DFT results

## unmodified copper (100), ordered monolayer of the phosphonic acid C4H11O3P (R-PO(OH)2 → RPO3* + H2, R = butyl), 3.94 molecules/nm², 1 per cell
rev-vdW-DF2 results
remark: this kind of calculation missed its lab check; such tilts were far too large
θ_tilt of the chains (vs surface normal): 49 degrees